tetragonal Ru2Al3 (I4/mmm), bromine interstitial defect (Br(i)), most stable site, Br next to 2 Al and 4 Ru, host Al displaced off the lattice sites | r2SCAN meta-GGA | vibrational energy ħω of Br in the fixed host (lowest of three modes) 31 meV | vibrational energy ħω of Br in the fixed host (middle of three modes) 33 meV | vibrational energy ħω of Br in the fixed host (highest of three modes) 35 meV